Simulation summary

Ru(hfac)2(CO)2 adsorbed on Ru(0001) precovered with 0.6 hfac per nm², 1.59 nm² cell, hfac: hexafluoroacetylacetonate | rev-vdW-DF2 (remark: an adsorbed state may be short-lived) | minimum adsorbate–surface O–Ru distance: 2.04 Å | minimum adsorbate–surface C–Ru distance: 2.17 Å | d_max(Ru-C) within the adsorbate: 1.87 Å | d_max(C-O) within the adsorbate: 1.42 Å | d_max(Ru-O) within the adsorbate: 2.19 Å | length of the longest C-C bond within the adsorbed species: 1.55 Å